Formula & Symmetry & Case & experimental value & Method & Calculated E$_{gap}$ [eV] \\
\hline
Na$_2$NiZnO$_4$ & P2/m & [100] axis strained uniaxially by +2.4% & - & vdW-DF-C09 & 0.00 \\
NaLi2Sb & R3m & - & - & HSE06 hybrid DFT & 1.10 \\
WSi & P2$_1$3 & in the CrSi lattice & - & HSE06 hybrid DFT & 0.00 \\
corundum vanadium sesquioxide & - & -1% isotropic strain within the (10$\bar{1}$0) plane & unstrained V2O3 (phase not stated): band gap = 0.6 eV (approximate, insulating phase below about 150 K) & vdW-DF-cx & 0.00 \\